Calculated properties

calcium fluoride CaF2, fluorine Frenkel disorder (per pair), fluorite-type
functional: HSE06
formation energy for well-separated, fully charged defects: 2.55 eV

CsBr, neutral Br vacancy, CsCl-type, charge 0, unpaired electrons: 1
functional: CCSD(T) embedded in RPA+
remark: this method missed its lab check
formation energy relative to ½ Br2(g): 4.77 eV

aluminum oxide Al2O3, neutral Vac(O) center, corundum, q=0
functional: RPA+ on HSE06's orbitals
remark: this method missed its lab check
formation energy relative to ½ O2(g): 7.55 eV

SrCl2, Frenkel pair of Cl, fluorite-type
functional: RPA+ on r²SCAN's orbitals
formation energy for well-separated, fully charged defects: 2.11 eV

RbBr, Schottky pair, rock-salt
functional: RPA+ on HSE06's orbitals
formation energy for well-separated, fully charged defects: 2.30 eV

zirconium oxide ZrO2, neutral Vac(O) center (on the site with bonds of Zr 2.05, Zr 2.07, Zr 2.16 Å), monoclinic, q=0
functional: HSE06
remark: this method missed its lab check
formation energy relative to ½ O2(g): 6.34 eV

Ga2O3, neutral O vacancy (on the site with bonds of Ga 1.87, Ga 2.01, Ga 2.08, Ga 2.08 Å), β-phase, charge 0
functional: RPA+ on HSE06's orbitals
remark: this method missed its lab check
formation energy relative to ½ O2(g): 5.40 eV

ThO2, Frenkel pair of O, fluorite-type
functional: RPA+ on HSE06's orbitals
remark: not checked against measurements
formation energy for well-separated, fully charged defects: 5.03 eV